Computed values

With PBEsol, we obtain for silver thiophosphate (space group P$\bar{4}$3m, No. 215) a ρ$_{calc}$ of 4.794 g/cm³, a mean nearest-neighbor separation of 2.237 Å, a unit-cell edge length a of 5.510 Å and a mean distance d$_{avg}$ of the 4 nearest atoms from the Ag site of 2.506 Å.